DFT results

Formula  Symmetry  Theory  ρ [g/cc]  Average nearest-neighbour interatomic distance [angstrom]  Lattice parameter a [angstrom]  b-axis length [angstrom]  Lattice constant c [angstrom]  ⟨dNN⟩ (Y site, 16-fold coordination) [angstrom]
YFeSi  Pnma  r2SCAN  5.810  2.502  6.913  4.213  6.785  3.113